Calculated properties

Q: What does r²SCAN+U give for Mg3VO4 in I4/mmm?
A: The atomic volume is 9.5 Å^3/atom.

Q: What does r²SCAN, from the optical spectrum give for TaS in P-6m2?
A: The Drude plasma energy ħω_p is 6.95 eV.

Task: estimate the r2SCAN result for monoclinic AlF5Sn in #14.
Answer: density ρ 4.25 g cm⁻³, formation energy with respect to competing phases 20 meV per atom and cohesive energy per atom 4.83 eV per atom

Q: What does Boltzmann equation in r²SCAN give for tetragonal CdMg30O32Zn in #123?
A: The anisotropy factor κ_lat(max)/κ_lat(min) at T = 300 K from the BTE with the r2SCAN meta-GGA is 1.06, the minimum principal component of κ_ph(300 K) from the BTE at the r²SCAN level is 20.42 W/(m K), the ⟨Γ/ω⟩ (phonon BTE, r2SCAN, 300 K) is 0.94 % and the r2SCAN direction-averaged lattice thermal conductivity κ_L at 300 K is 21.2 W/(m K).

Task: estimate the Boltzmann equation in PET-MAD, on a structure that the potential relaxed and DFT didn't result for AuGaO2 in R-3m (temperature: 300, grain: 50).
Answer: average lattice thermal conductivity at 300 K from the Boltzmann transport equation with a machine-learned potential 22.99 W/(m K), maximum directional lattice thermal conductivity κ_lat at T = 300 K (BTE with MLIP force constants) 30.65 W/(m K), phonon thermal conductivity κ_ph in the direction where it is lowest, from the Boltzmann equation with an ML potential at 300 K 19.16 W/(m K), max/min LTC anisotropy at 300 K (MLIP-BTE) 1.60, isotopically pure mean κ_L at 300 K (MLIP, BTE) 23.10 W/(m K) and mean ratio of phonon linewidth to phonon frequency at 300 K from the Boltzmann equation with MLIP force constants 1.55 %

Task: estimate the r²SCANh result for rhombohedral MoO6TiZn in #146.
Answer: calculated E_g^dir 3.92 eV, calculated band gap including spin-orbit coupling 3.91 eV, density ρ 5.00 g cm⁻³ and formation energy with respect to competing phases 83 meV per atom

Task: estimate the r2SCAN result for tetragonal I4In2Mg(110) in #135.
Answer: ionization energy 5.26 eV

Q: What does r2SCAN give for orthorhombic As3ScSr3 in #64?
A: The atomic volume is 30.7 Å^3/atom.

Q: What does r2SCAN give for monoclinic Ca6N14Ta5Ti3 in #10 (wavelength: 555, thickness: 200)?
A: The CIE a* is -3, the yellowness (b*) is -13, the C* value in CIELAB colour space is 13, the fraction of incident solar radiation absorbed by a flat surface is 50 %, the light transmittance τ_v of a layer of thickness 200 nm under daylight illumination is 2 % and the width of the hyperbolic energy window is 0.00 eV.

Q: What does HSE06 give for hexagonal Nd4NiO13Si3 in #173 (remark: 4f levels left out)?
A: The calculated E_g^dir is 5.01 eV.

Q: What does HSE06 give for monoclinic In7Sb3Te6 in #5?
A: The calculated E_gap is 1.00 eV.

Task: estimate the r²SCAN+U result for orthorhombic O3Ti2 in #73.
Answer: maximum atomic magnetic moment μ_max 0.74 μ_B, saturation magnetization 0.42 T and energy of the lowest non-ferromagnetic order relative to the ferromagnetic state 7 meV per magnetic atom

Q: What does r2SCAN give for tetragonal Ba3KOPTe in #107?
A: The E_form is -1.79 eV per atom.

Task: estimate the r²SCAN+rVV10 result for K2Cd2Te3 in C2/c.
Answer: E_form -0.88 eV per atom

Q: What does r²SCAN+rVV10 give for RbTlCdSe3 in Cmcm?
A: The density ρ is 6.00 g cm⁻³, the formation energy with respect to competing phases is 87 meV per atom and the cohesive energy per atom is 2.80 eV per atom.

Q: What does r²SCAN+rVV10 give for K6Na2LiSb3Se6S6 in Fmm2?
A: The shear modulus G is 9.4 GPa and the Young's modulus (Y) is 24.7 GPa.

Q: What does HSE06 give for rhombohedral O9Pb3Sb4 in #166?
A: The net magnetization is 0.00 μB per atom.

Q: What does r2SCAN give for Ta5Ge3 in I4/mcm?
A: The shear modulus G is 119 GPa and the Young's modulus (Y) is 302 GPa.

Task: estimate the r2SCAN result for orthorhombic IrOs2Te6 in #62.
Answer: density ρ 10.34 g cm⁻³, formation energy with respect to competing phases 20 meV per atom, cohesive energy per atom 4.30 eV per atom and DOS at E_F 0.23 per eV per atom

Task: estimate the r2SCAN result for tetragonal Al2Sb4SnZn(101) in #121.
Answer: surface energy 0.68 J m⁻²

Q: What does r2SCAN give for monoclinic O9Sc2Ti3 in #9?
A: The shear modulus G is 84 GPa and the Young's modulus (Y) is 221 GPa.

Q: What does r²SCAN+rVV10 give for cubic InRu2V in #225?
A: The net magnetization is 0.00 μB per atom.

Task: estimate the HSE06 result for tetragonal P4Sn2TeZn3 in #119.
Answer: calculated E_gap 1.25 eV

Task: estimate the r2SCAN result for triclinic O12Y4Zr3(20-1) in #2.
Answer: surface energy 1.19 J m⁻²